Within r2SCAN, LaFe3O4 (space group Pm-3n) is found to have a mean density of states in a window of roughly ±0.4 eV centred on E_F of 0.512 states/eV per atom, a spin polarization ratio near the Fermi energy of -97.37 % and a maximum spin magnetic moment on a single atom of 3.461 μ_B.
rock salt rubidium fluoride ([001] axis strained uniaxially by +1%) was studied in WC, where its CBM effective mass equals 0.47 m0.
NiVO4 (space group #13) ([010] axis strained uniaxially by -1.5%) was studied in r2SCAN, where its average volume per atom equals 9.2 Å3/atom.
SrSn2Sb2 (space group #166) was studied in LAK, where its average volume per atom equals 36.0 Å3/atom.
In5CN4 (space group #87) was studied in PBEsol, where its average volume per atom equals 12.8 Å3/atom.
C14H4S12 (space group #2) (under an applied pressure of 4 GPa) was studied in DD-r2SCANH, where its calculated smallest direct gap equals 2.004 eV.
Within r2SCAN, CsVN2 (space group Fd-3m) is found to have a compression modulus of 116 GPa.
Within SevenNet-0 (machine-learned potential), CrVTiN3 (space group #156) (remark: not the ground state) is found to have an enthalpy of formation of -1.09 eV per atom.
Co3PdNi4 (space group #25) was studied in PBEsol+DMFT, where its largest long-lived d-shell local moment in the paramagnetic state equals 1.277 μ_B, its largest unscreened (instantaneous) d-shell local moment equals 1.756 μ_B and its m*/m_band equals 2.714.
Within GAM, MgCd2ZnTe4 (space group #111) is found to have an elastic tensor component C13 of 24.37 GPa, an elastic tensor component C33 of 42.70 GPa, an elastic tensor component C44 of 19.27 GPa, a Poisson's ratio (Hill) of 0.297, a longitudinal sound speed in the polycrystalline material of 3.235 km s⁻¹ and a transverse acoustic velocity v_T in polycrystalline form of 1.738 km s⁻¹.
NbCo8 (space group #139) was studied in BEEF-vdW (remark: doubtful: it includes the strain energy of another functional's geometry), where its enthalpy of formation equals 0.03 eV per atom.
Sr2BiSbO4BrCl (space group #6) (under an applied pressure of 2 GPa) was studied in TPSS, where its CBM effective mass equals 0.83 m0.
Cu6Sn (space group #166) was studied in r2SCAN, where its average volume per atom equals 13.0 Å3/atom.
ScCuV2O7 (space group C2) was studied in r2SCAN-L (remark: doubtful), where its CBM effective mass equals 1.88 m0.
Within HSE06, TlCrF6 (space group #148) is found to have a compression modulus of 22 GPa.
Within r2SCAN, YPd5Se (space group #123) is found to have a reflectivity at 589 nm of 51.31 %, a 589 nm refractive index of 2.889, a k at 589 nm of 2.934, a 193 nm refractive index of 1.235 and a k at 193 nm of 1.739.